Calculated properties

compound  space group  system  functional  remark  result
Ca3In2Si3O12 garnet  -  Co_In  r2SCAN with HSE06 band edges  further charges may be stable  transition level above valence band (+1/0) 1.34 eV; transition level below conduction band (+1/0) 4.32 eV; transition level above valence band (0/-1) 2.88 eV; transition level below conduction band (0/-1) 2.79 eV
hexagonal Bi2Si3O9  No. 176  Al_Si  r2SCAN with HSE06 band edges  further charges may be stable  transition level above valence band (0/-1) 1.01 eV; transition level below conduction band (0/-1) 4.08 eV
cubic ordered Mg0.125Cd0.875Te  No. 216  Te_i  r2SCAN+rVV10 with HSE06 band edges  -  transition level above valence band (+2/+1) 0.19 eV; transition level below conduction band (+2/+1) 1.56 eV; transition level above valence band (+1/0) 0.39 eV; transition level below conduction band (+1/0) 1.37 eV
rhombohedral ThNF (thorium nitride fluoride)  No. 166  Th_i  DFT-HSE06  further charges may be stable  transition level above valence band (+1/0) 2.47 eV; transition level below conduction band (+1/0) 0.81 eV
hexagonal lanthana  -  (Al_La + N_O) complex  DFT-HSE06  Al_La–N_O(+5) may not be converged  transition level above valence band (+5/+4) 1.37 eV; transition level below conduction band (+5/+4) 3.93 eV
BaSbO2Cl  Cmcm  Fe on Sb's site  DD-RSH-CAM  -  transition level above valence band (+1/0) 0.71 eV; transition level below conduction band (+1/0) 4.37 eV; transition level above valence band (0/-1) 1.38 eV; transition level below conduction band (0/-1) 3.70 eV
rhombohedral Mg3V2O8 (magnesium orthovanadate)  No. 166  Tm_Mg  DFT-HSE06  4f levels left out  transition level above valence band (+1/0) 4.20 eV; transition level below conduction band (+1/0) 0.77 eV
orthorhombic YOF (yttrium oxyfluoride)  No. 62  Y_i  r2SCAN with HSE06 band edges  -  transition level above valence band (+3/+2) 4.05 eV; transition level below conduction band (+3/+2) 2.61 eV; transition level above valence band (+2/+1) 4.44 eV; transition level below conduction band (+2/+1) 2.21 eV; transition level above valence band (+1/0) 5.52 eV; transition level below conduction band (+1/0) 1.13 eV
monoclinic ordered Ge0.3125Si0.6875  No. 8  B_Ge, Wyckoff site 2a, x = 0.53, y = 0, z = 0.61  r2SCAN with HSE06 band edges  -  transition level above valence band (0/-1) 0.02 eV; transition level below conduction band (0/-1) 1.03 eV
beta-silicon nitride  No. 176  (Ge_Si + H_i) complex  PBE0  -  transition level above valence band (+1/-1) 3.40 eV
monoclinic Bi2MgO4  No. 12  Bi_i  DFT-HSE06  -  transition level above valence band (+3/-1) 2.55 eV; transition level below conduction band (+3/-1) 0.68 eV
orthorhombic Ba2CaBi2  No. 36  La_Ba, Wyckoff site 4a, x = 0, y = 0.04, z = 0  r2SCAN+rVV10 with HSE06 band edges  -  transition level above valence band (+1/0) 1.34 eV; transition level below conduction band (+1/0) 0.02 eV
trigonal ordered In0.25Ga0.75N  No. 156  Si_Ga, Wyckoff site 1b, x = 1/3, y = 2/3, z = 0.74  r2SCAN with HSE06 band edges  -  transition level above valence band (+1/0) 1.84 eV; transition level below conduction band (+1/0) 0.02 eV
monoclinic Cd(HF)(AsF6)2  No. 14  Vac_F  DD-RSH-CAM  From another starting structure this defect rearranged the whole cell, so a lower form exists, its energies are upper limits, and its levels may be wrong  transition level above valence band (+1/0) 8.21 eV; transition level below conduction band (+1/0) 3.87 eV; transition level above valence band (0/-1) 8.58 eV; transition level below conduction band (0/-1) 3.50 eV
triclinic Ag2VO2(AsO4)  No. 2  Gd_Ag, 2i Wyckoff site with reduced coordinates (0.11, 0.39, 0.21)  DFT-HSE06  further charges may be stable; 4f levels left out  transition level above valence band (+2/+1) 1.31 eV; transition level below conduction band (+2/+1) 1.60 eV
orthorhombic CuMgVO4  No. 63  Zn_Cu  r2SCAN with HSE06 band edges  further charges may be stable  transition level above valence band (+1/0) 1.63 eV; transition level below conduction band (+1/0) 1.01 eV